DFT results

Within HSE06+rVV10 on r2SCAN+rVV10 geometries, a single Bi adatom on free-standing monolayer h-BN with a six-atom ring vacancy (remark: the same calculation in r2SCAN+rVV10 missed its lab check) is found to have a depth of the deepest binding site below the free-atom energy (positive if bound) of 4.65 eV and a most favourable site energy, adatom on the perfect sheet taken as zero of -4.46 eV.
Within RPBE//rev-vdW-DF2, H atom transfer from adsorbed H2O to the Si-terminated NiSi2(111) surface, leaving OH* is found to have a forward activation barrier from the adsorbed reactant of 0.60 eV and an E_TS relative to the gas-phase reactant of 0.65 eV.
An O atom (bonded to 3 Ga; 3.67 Å from the defect) at an O vacancy (charge +2; the missing O was bonded to 3 Ga; nearest metals Ga at 2.4 Å, Ga at 2.4 Å, Ga at 3.0 Å, Ga at 3.2 Å and Ga at 3.5 Å) in amorphous Ga2O3 was studied in LAK on r2SCAN geometries (remark: such values missed their lab check; a learned potential made the glass; includes a lasting rearrangement of the glass), where its ¹⁷O quadrupolar coupling constant C_Q equals 5.04 MHz.
the aqueous [Ba(H3SiO4)(H2O)7]⁺ ion (dodecahedral, singlet, ligand bound by 1 OH, protonated at O ×2 and coordinated O; ligand, in any protonation state: silicate) was studied in ωB97M-V/SMD//B3LYP-D4 with no outer waters, where its IAO net charge q(Ba) equals 1.84 e, its partial charge of the coordinated H3SiO4 group in the intrinsic atomic orbital basis equals -0.75 e, its mean IAO fragment charge per aquo ligand equals -0.01 e and its most positive H atomic charge (IAO) equals 0.424 e.